{"formula": "cubic TaCoCuAl", "sg": "F-43m", "case": "cobalt-site manganese (MnCo), 1-in-8 replacement", "xc": "TASK", "remark": "doubtful: the moment doesn't fit the electron count, so bands are partly filled on this k-mesh", "total magnetic moment per cell [μB]": 4.331, "maximum atom-resolved spin moment [μB]": 2.047}
{"formula": "trigonal AgSbTe2", "sg": "P-3m1", "case": "neutral tellurium-on-silver antisite defect (TeAg) (site 1 of 2), supercell size: 36 atoms", "xc": "DFT-r2SCAN", "density of states N(E) averaged over approximately E_F ± 0.4 eV [states/eV per atom]": 0.462}
{"formula": "trigonal Cr2TiW2N5", "sg": "P3m1", "xc": "DFT-HSE06", "density of states N(E) averaged over approximately E_F ± 0.4 eV [states/eV per atom]": 0.514}
{"formula": "(110) tetragonal Ta4Ru surface", "sg": "I4/m", "case": "slab thickness = 15.3 Å", "xc": "DFT-PBEsol", "calculated VBM–CBM gap [eV]": 0.00}
{"formula": "monoclinic HfNbNiGe2", "sg": "C2/m", "xc": "AM05", "density of states N(E) averaged over approximately E_F ± 0.4 eV [states/eV per atom]": 0.508}
{"formula": "CaMgSb2", "sg": "Pmmn", "case": "(100) surface, 6.5 Å film", "xc": "DFT-HSE06", "E_vac − E_F [eV]": 4.33}
{"formula": "SiO2", "sg": "C2/m", "xc": "DFT-HSE06", "calculated widest DOS gap near the Fermi level E_F [eV]": 7.344, "calculated electronic gap between occupied and empty levels [eV]": 7.344, "expt.": "SiO2 (phase not stated): band gap = 9.0 eV (indirect)"}
{"formula": "tetragonal ScTe", "sg": "P4/nmm", "xc": "PET-OMAD-S (machine-learned potential)", "ΔH_f [eV atom⁻¹]": -1.20}
{"formula": "W", "case": "tin at a substitutional site (SnW), 1-in-54 replacement", "xc": "DFT-r2SCAN", "remark": "doubtful", "substitution energy E_sub [eV]": 1.42}
{"formula": "tetragonal HfZrSiGeO8", "sg": "I-4m2", "xc": "optB88-vdW", "ΔH_f [eV atom⁻¹]": -3.12}
{"formula": "rhombohedral NaHgF3", "sg": "R3c", "xc": "DFT-PBEsol", "ΔH_f [eV atom⁻¹]": -1.93}
{"formula": "Zr3Ru2Sn3", "sg": "P-62m", "xc": "TM", "density of states N(E) averaged over approximately E_F ± 0.4 eV [states/eV per atom]": 0.463}